CuTaCOF6(100) slab (P213, no. 198) | r²SCAN+U+rVV10 | IP 7.75 eV
ZnZrTe (P4/nmm, no. 129) | r²SCAN+rVV10 | D_calc 7.26 g/cm^3 | decomposition energy (negative if stable) 238 meV/atom | cohesive energy of the solid 3.90 eV atom⁻¹ | total DOS at the Fermi energy 0.83 per eV per atom
Ag2ZnSnS4 (I-42m) | r²SCAN+rVV10 | K_0 65 GPa
Sr2PbTi4SnO12 (Imm2, no. 44) | r²SCAN | magnetic moment 0.00 μB per atom